Calculated properties

Calculations on gaseous GaEt2Cl (name: chlorodiethylgallium) with ωB97M-V without VV10//ωB97X-D3(BJ) yield a net dipole moment of 2.87 D.

With scalar-relativistic r2SCAN, we obtain for a two-atom system of uncharged Cl and As in free space (lowest state identified, negative values mean the arsenic end is negative) an electric dipole moment at an internuclear distance of 1.8 Å of -0.55 D and an electric dipole moment at an internuclear distance of 2 Å of 0.44 D.

With PBE0-D3(BJ), we obtain for gaseous HfF4(NCMe) (NCMe: acetonitrile) a permanent electric dipole moment of 8.92 D, an energy of the highest-lying occupied molecular orbital of -10.72 eV, a computed ΔE_HOMO-LUMO of 9.78 eV, an E_ZPE of 144.1 kJ mol⁻¹, a S°_298 of 441 J/(mol K) and a strongest infrared absorption peak, harmonic wavenumber of 627 cm^-1.

Calculations on gaseous SiCl3(SH) with PBE0-D3(BJ) yield a permanent electric dipole moment of 1.06 D, an energy of the highest-lying occupied molecular orbital of -8.22 eV, a computed ΔE_HOMO-LUMO of 7.41 eV, an E_ZPE of 40.4 kJ mol⁻¹, a S°_298 of 365 J/(mol K) and a strongest infrared absorption peak, harmonic wavenumber of 598 cm^-1.

With scalar-relativistic r2SCAN, we obtain for an isolated pair of neutral K and Zn atoms (lowest electronic state found, positive if the Zn end is positive) an electric dipole moment at an internuclear distance of 1.1 Å of -5.79 D, an electric dipole moment at an internuclear distance of 1.2 Å of -6.22 D, an electric dipole moment at an internuclear distance of 1.3 Å of -6.52 D, an electric dipole moment at an internuclear distance of 1.4 Å of -6.73 D, an electric dipole moment at an internuclear distance of 1.5 Å of -6.86 D and an electric dipole moment at an internuclear distance of 1.6 Å of -6.93 D.

Calculations on gaseous GeH2Et (name: ethyldihydridogermanium) with ωB97M-V without VV10//ωB97X-D3(BJ) yield a net dipole moment of 0.98 D.

Calculations on gaseous RuOF (name: fluorooxoruthenium) with ωB97M-V without VV10//ωB97X-D3(BJ) (remark: a ground state's spin is unsure) yield a net dipole moment of 0.81 D.

With scalar-relativistic r2SCAN, we obtain for a two-atom system of uncharged P and Ar in free space (lowest state identified, negative values mean the argon end is negative) an electric dipole moment at an internuclear distance of 0.15 Å of -0.85 D, an electric dipole moment at an internuclear distance of 0.2 Å of -1.68 D, an electric dipole moment at an internuclear distance of 0.25 Å of -2.11 D, an electric dipole moment at an internuclear distance of 0.3 Å of -2.44 D, an electric dipole moment at an internuclear distance of 0.35 Å of 0.37 D and an electric dipole moment at an internuclear distance of 0.4 Å of 0.74 D.

Calculations on gaseous CuCp(PMe3) with PBE0-D3(BJ) yield a permanent electric dipole moment of 5.13 D, an energy of the highest-lying occupied molecular orbital of -5.38 eV, a computed ΔE_HOMO-LUMO of 5.00 eV, an E_ZPE of 518.9 kJ mol⁻¹, a S°_298 of 452 J/(mol K) and a strongest infrared absorption peak, harmonic wavenumber of 783 cm^-1.

Calculations on a two-atom system of uncharged O and Sb in free space (lowest state identified, negative values mean the antimony end is negative) with scalar-relativistic r2SCAN yield an electric dipole moment at an internuclear distance of 1.1 Å of -0.98 D, an electric dipole moment at an internuclear distance of 1.2 Å of -0.04 D, an electric dipole moment at an internuclear distance of 1.3 Å of 0.70 D, an electric dipole moment at an internuclear distance of 1.4 Å of 1.32 D, an electric dipole moment at an internuclear distance of 1.5 Å of 1.88 D and an electric dipole moment at an internuclear distance of 1.6 Å of 2.38 D.

Calculations on an isolated pair of neutral Cd and Bi atoms (lowest electronic state found, positive if the Bi end is positive) with scalar-relativistic r2SCAN yield an electric dipole moment at an internuclear distance of 0.9 Å of -6.40 D, an electric dipole moment at an internuclear distance of 1 Å of -0.72 D, an electric dipole moment at an internuclear distance of 1.1 Å of 0.39 D, an electric dipole moment at an internuclear distance of 1.2 Å of 0.05 D, an electric dipole moment at an internuclear distance of 1.3 Å of 0.38 D and an electric dipole moment at an internuclear distance of 1.4 Å of 0.00 D.

With PBE0-D3(BJ), we obtain for gaseous Al(CH2CHCH2)(N(CH3)2)2 a molecular dipole of 0.99 D, a highest occupied molecular orbital (HOMO) level of -5.93 eV, a computed E_LUMO − E_HOMO of 5.62 eV, a ZPVE of 616.2 kJ mol⁻¹ and an absolute entropy at 298 K and standard pressure of 500 J/(mol K).

With ωB97M-V without VV10//ωB97X-D3(BJ), we obtain for gaseous HfClBr (name: bromochlorohafnium) (remark: spin-contaminated) a net dipole moment of 0.09 D.

With PBE0-D3(BJ), we obtain for gaseous Ti(NMe2)4(NHMe2) a permanent electric dipole moment of 0.72 D, an energy of the highest-lying occupied molecular orbital of -5.77 eV, a computed ΔE_HOMO-LUMO of 5.28 eV, an E_ZPE of 1103.1 kJ mol⁻¹, a S°_298 of 723 J/(mol K) and a strongest infrared absorption peak, harmonic wavenumber of 991 cm^-1.

With scalar-relativistic r2SCAN, we obtain for a two-atom system of uncharged As and I in free space (lowest state identified, negative values mean the iodine end is negative) an electric dipole moment at an internuclear distance of 0.7 Å of -0.49 D, an electric dipole moment at an internuclear distance of 0.8 Å of -0.32 D, an electric dipole moment at an internuclear distance of 0.9 Å of 0.37 D, an electric dipole moment at an internuclear distance of 1 Å of 0.88 D, an electric dipole moment at an internuclear distance of 1.1 Å of 1.17 D and an electric dipole moment at an internuclear distance of 1.2 Å of 1.33 D.

With ωB97M-V without VV10//ωB97X-D3(BJ), we obtain for gaseous HfCl(OEt) (name: chloro(ethoxo)hafnium) (remark: the spin-orbit correction may lower a closed shell slightly too much) a net dipole moment of 3.30 D.

Calculations on gaseous Zn(iPr-amd)(C2H5) (iPr-amd: N,N'-diisopropylacetamidinate) with ωB97X-D3(BJ) yield a net dipole moment of 2.88 D.

With PBE0-D3(BJ), we obtain for gaseous PH2(NHtBu) a permanent electric dipole moment of 1.72 D, an energy of the highest-lying occupied molecular orbital of -6.92 eV, a computed ΔE_HOMO-LUMO of 6.62 eV, an E_ZPE of 411.4 kJ mol⁻¹, a S°_298 of 370 J/(mol K) and a strongest infrared absorption peak, harmonic wavenumber of 2312 cm^-1.

With ωB97M-V without VV10//ωB97X-D3(BJ), we obtain for gaseous Cu(OH)(dmap) (name: (1-dimethylamino-2-propoxo)(hydroxo)copper) a net dipole moment of 4.70 D.

With PBE0-D3(BJ), we obtain for gaseous CaF2 a permanent electric dipole moment of 4.15 D, an energy of the highest-lying occupied molecular orbital of -8.97 eV, a computed ΔE_HOMO-LUMO of 7.29 eV, an E_ZPE of 7.1 kJ mol⁻¹, a S°_298 of 274 J/(mol K) and a strongest infrared absorption peak, harmonic wavenumber of 592 cm^-1.

With scalar-relativistic r2SCAN, we obtain for a two-atom system of uncharged O and Ga in free space (lowest state identified, negative values mean the gallium end is negative) an electric dipole moment at an internuclear distance of 0.125 Å of 3.58 D, an electric dipole moment at an internuclear distance of 0.15 Å of 3.28 D, an electric dipole moment at an internuclear distance of 0.2 Å of -3.06 D, an electric dipole moment at an internuclear distance of 0.25 Å of -2.16 D, an electric dipole moment at an internuclear distance of 0.3 Å of 0.27 D and an electric dipole moment at an internuclear distance of 0.35 Å of 1.50 D.

With ωB97M-V without VV10//ωB97X-D3(BJ), we obtain for gaseous Y(EtCp)3 (name: tris(ethylcyclopentadienyl)yttrium) a net dipole moment of 1.11 D.

Calculations on an isolated pair of neutral Zr and Ta atoms (lowest electronic state found, positive if the Ta end is positive) with scalar-relativistic r2SCAN yield an electric dipole moment at an internuclear distance of 0.35 Å of -1.45 D, an electric dipole moment at an internuclear distance of 0.4 Å of 0.29 D, an electric dipole moment at an internuclear distance of 0.45 Å of -1.53 D, an electric dipole moment at an internuclear distance of 0.5 Å of -0.44 D, an electric dipole moment at an internuclear distance of 0.6 Å of 0.75 D and an electric dipole moment at an internuclear distance of 0.7 Å of 0.69 D.

Calculations on gaseous VI2 with PBE0-D3(BJ) yield a permanent electric dipole moment of 0.00 D, an energy of the highest-lying occupied molecular orbital of -7.57 eV, a computed ΔE_HOMO-LUMO of 4.16 eV, an E_ZPE of 3.3 kJ mol⁻¹, a S°_298 of 327 J/(mol K) and a strongest infrared absorption peak, harmonic wavenumber of 341 cm^-1.